Pb3Si [No. 51] was studied in MACE-MPA-0 (machine-learned potential) (remark: without LO-TO splitting), where its highest optical phonon frequency at Γ equals 269 cm^-1.
Zr5NbC2As2 [No. 38] (in the unit cell of Ti5NbC2As2) was studied in TM (remark: doubtful), where its density of states N(E) averaged over approximately EF ± 0.2 eV equals 0.314 states/eV per atom.
Within PET-OMat-S (machine-learned potential), Co5GaAs [No. 123] is found to have a B0 of 169 GPa.
Within HSE06, LiBaPb3B3N6 [No. 166] is found to have a crystallographic density Dx of 6.760 g cm⁻³, a mean nearest-neighbour distance of 1.817 Å, a lattice constant a of 10.57 Å, a cell length c of 6.716 Å and an average distance from the Pb site to its 6 nearest neighbors of 2.707 Å.
Ag2CuSiS2Se2 [No. 5] was studied in r2SCAN, where its density of states N(E) averaged over approximately EF ± 0.2 eV equals 0.675 states/eV per atom.
Within PBEsol+DMFT, Na2AlNiO4 [No. 10] (remark: not the ground state) is found to have a maximum dynamically screened moment of a d shell in the paramagnetic state of 0.974 Bohr magnetons, a highest instantaneous on-site magnetic moment of the d electrons of 1.378 Bohr magnetons and a quasiparticle mass renormalization of 3.694.
Within r2SCAN+D4, Cs2YbBrCl3 [No. 63] (remark: 4f levels left out) is found to have a computed electronic band gap of 5.36 eV.
Mg2ScAl [No. 139] was studied in PET-OMat-S (machine-learned potential), where its B0 equals 53 GPa.